Q: What does r2SCAN meta-GGA give for Pd2GaAl (P21)?
A: The electrons per atom (filled shells, Pd 4d) is 9.3, the band centre from the Fermi level (filled shells, Pd 4d) is -3.67 eV, the electrons per atom (filled shells, Ga 4s) is 1.1, the band centre from the Fermi level (filled shells, Ga 4s) is -6.96 eV, the electrons per atom (filled shells, Ga 4p) is 2.2 and the band centre from the Fermi level (filled shells, Ga 4p) is -3.87 eV.

Task: estimate the r2SCAN meta-GGA result for Nb$_{2}$GaSb$_{3}$ (P$\bar{4}$m2).
Answer: mean Bader charge (Nb) 0.90 e, mean Bader charge (Ga) -0.16 e and mean Bader charge (Sb) -0.55 e

Q: What does r2SCAN meta-GGA give for PrB$_{6}$ (Pm$\bar{3}$m)?
A: The permittivity at 633 nm (ε1) is -0.16 and the permittivity at 633 nm (ε2) is 1.0.

Task: estimate the r2SCAN meta-GGA result for NiCu4Au2 (I4/mmm).
Answer: volume 14.1 Å³ per atom

Q: What does r2SCAN meta-GGA give for Ni3Zn2Al (P-3m1)?
A: The permittivity at 633 nm (ε1) is -5.2 and the permittivity at 633 nm (ε2) is 11.

Q: What does r2SCAN meta-GGA give for BaAu$_{3}$P (Cmcm)?
A: The mean Bader charge (Ba) is 1.39 e, the mean Bader charge (Au) is -0.37 e and the mean Bader charge (P) is -0.29 e.

Task: estimate the r2SCAN meta-GGA result for GaIrS (Pmn2$_{1}$).
Answer: elastic constant (C11) 252 GPa, elastic constant (C12) 91.7 GPa, elastic constant (C13) 45.3 GPa, elastic constant (C22) 272 GPa, elastic constant (C23) 104 GPa and elastic constant (C33) 285 GPa

Q: What does r2SCAN meta-GGA give for La$_{4}$Si$_{3}$ (I$\bar{4}$3d)?
A: The volume is 29.2 Å³ per atom.